First-principles data

We ran LDA on a (0 1 0)-oriented La2CdSi surface [Amm2] (6.8 Å thick) and found that its work function is 3.2 eV.